## Ti2CO in R-3m
PBEsol results
density of states within about 0.4 eV of the Fermi level: 0.392 states/eV per atom